First-principles data

r2SCAN+rVV10 gives the (110) surface of brownmillerite Sr2In2O5 [Ima2] an ionisation potential from a semi-local functional of 3.89 eV and an E_vac − E_CBM (semilocal DFT) of 2.47 eV.
DFT-r2SCAN gives an isolated Sb impurity in CaF2-type nickel disilicide a Sb solution enthalpy of 1.98 eV, an enthalpy of dissolution per Sb atom at saturation of 1.98 eV, a Sb-induced volume change per dopant atom of 14.4 Å³ and a binding energy of the antimony–vacancy complex of 0.68 eV.